| compound | space group | theory | DOS within ~0.2 eV of E<sub>F</sub> [states/eV per atom] |
|---|---|---|---|
| tetragonal Ta<sub>4</sub>Pd | I4/m | DFT-r2SCAN | 0.830 |